1. CsRbAgSb (space group Ama2), -1.5% biaxial strain in the (001) plane: r²SCAN low-frequency dielectric constant 10